DFT results

DFT-PBEsol gives MnNi2CoB2 in Cm a magnetic moment of 0.52 μB per atom.
DFT-PBEsol predicts that Fe2Ni2O in Cmmm (+0.75% uniaxial strain along [001]) has a magnetic moment of 1.49 μB per atom.
PBE+U predicts that CdMn2ZnTe4 in Cm (+2% biaxial strain in the (001) plane) has a magnetic moment of 1.25 μB per atom.
WC gives WVO4 in Cmmm (-2.4% uniaxial strain along [100]) a magnetic moment of 0.33 μB per atom.
rev-vdW-DF2 predicts that Fe2CoNi in P4/mmm (-1.5% uniaxial strain along [100]) has a magnetic moment of 1.71 μB per atom.
DFT-PBE predicts that BaSrRu2O6 in Amm2 (+2% uniaxial strain along [100]) has a magnetic moment of 0.00 μB per atom.
DFT-PBE predicts that FeAlNAs in P3m1 (remark: not the ground state) has a magnetic moment of 0.91 μB per atom.
DFT-PBE gives YBiCr2O6 in R3 (+1.2% biaxial strain in the (0001) plane) a magnetic moment of 0.60 μB per atom.
DFT-PBE gives Lu12Ni6In in Im-3 a magnetic moment of 0.00 μB per atom.
DFT-PBE gives C15 ZrCo2 in Fd-3m (spins ferromagnetic) a magnetic moment of 0.11 μB per atom.
DFT-PBE predicts that Mg2Co3O5 in I-4m2 (at 12 GPa) has a magnetic moment of 0.90 μB per atom.
rev-vdW-DF2 gives tetragonal BiFeO3 (-0.8% biaxial strain in the (001) plane) a magnetic moment of 0.00 μB per atom. In the lab, BiFeO3 (perovskite) shows a saturation moment per atom of 0.01 μB (in a saturating field, 5 K, weak ferromagnetism of canted antiferromagnet, epitaxial film, SQUID magnetometry).